Simulation summary

Calculations on the CdS(110) [F-43m]/AlInP<sub>2</sub>(100) [P-4m2] [zincblende (110)] interface, fit 3 with HSE06 hybrid DFT (remark: this method missed its lab check) yield a valence offset (film less substrate) of -0.97 eV and a conduction offset (film less substrate) of -1.04 eV. Calculations on NbPd3 on ZnO(0001) with r2SCAN with HSE06 band edges (remark: this method failed its lab check) yield an electron barrier of -0.06 eV and a hole barrier of 2.56 eV. With r2SCAN+rVV10, we obtain for R-3m RbLaO2(10-14) on Fm-3m Li2S(110) a work of separation of 0.67 J/m², a shortest distance across of 1.93 Å and an interface dipole of -2.39 eV. With r2SCAN+rVV10 with HSE06 band edges, we obtain for the AlF<sub>3</sub>(0001) [R-3c]/CsS(011) [Immm] interface a valence offset (film less substrate) of -9.86 eV and a conduction offset (film less substrate) of -1.82 eV. With r2SCAN+rVV10, we obtain for the Bi<sub>2</sub>Te<sub>2</sub>Se(0001) [R-3m]/Sb<sub>2</sub>S<sub>3</sub>(100) [Pnma] interface a work of separation of 0.22 J/m², a shortest distance across of 3.57 Å and an interface dipole of -0.07 eV. Calculations on the Ti<sub>0.8</sub>B<sub>0.2</sub>O<sub>1.9</sub>/GaN interface with r2SCAN with hybrid band edges (remark: a learned potential made the glass) yield a hole barrier of 1.228 eV. With HSE06 hybrid DFT, we obtain for the GaAs(110) [F-43m]/AlInAs<sub>2</sub>(112) [P-4m2] [zincblende (110)] interface, fit 2 (remark: not checked against measurements) a valence offset (film less substrate) of 0.12 eV and a conduction offset (film less substrate) of 0.04 eV. Calculations on TiSb<sub>2</sub>(101) [I4/mcm]/Ag<sub>2</sub>BaS<sub>2</sub>(10-11) [P-3m1] with r2SCAN+rVV10 with HSE06 band edges (remark: this method failed a lab check: a barrier's change between two metals on one substrate) yield an electron barrier of 0.41 eV and a hole barrier of 1.58 eV.